DFT results

formula & space group & case & functional & remark & conduction-band effective mass [m₀] & lab value \\
\hline
PTaF$_{8}$ & Cmmm, No. 65 & 1.5 GPa & PBE+D3(BJ) & doubtful & 1.93 & - \\
ZnGeO$_{2}$ & P4/nmm, No. 129 & constrained to the SnGeO$_{2}$ lattice & DFT (LDA) & - & 0.49 & - \\
SiO$_{2}$ & P6$_{2}$22, No. 180 & - & optB88-vdW & - & 0.53 & SiO2 (amorphous): electron mass 0.5 m_e (film, tunnelling effective mass, thermally grown thin oxide, Fowler-Nordheim tunnelling) \\
GaAlN$_{2}$ & P3m1, No. 156 & - & DFT (LDA) & - & 0.27 & - \\
anhydrite (CaSO$_{4}$) & Cmcm, No. 63 & [100] axis strained uniaxially by +1.6% & DFT (r2SCAN) & - & 0.53 & - \\
Hf$_{2}$ZrTiO$_{8}$ & C222, No. 21 & - & DFT (r2SCAN) & - & 0.97 & - \\
FeAs$_{2}$ & Pnnm, No. 58 & - & DFT-PBEsol & doubtful: the gap is so narrow that the bands may be inverted & 1.37 & - \\
CdSiMoO$_{6}$ & P312, No. 149 & - & BLYP & - & 1.17 & - \\
InGaAlP$_{3}$ & Cm, No. 8 & (100) in-plane biaxial strain of -1.6% & DFT-PBEsol & - & 0.34 & - \\
ZnS & P6$_{3}$mc, No. 186 & - & DFT-PBE & - & 0.18 & ZnS (phase not stated): electron mass 0.28 m_e (300 K) \\
CsCNS & Pnma, No. 62 & under +1.2% shear between [010] and [001] & PBEsol+D3(BJ) & - & 0.91 & - \\
trigonal Li$_{2}$ZrF$_{6}$ & - & (0001) in-plane biaxial strain of +1% & DFT-PBEsol & doubtful & 4.42 & - \\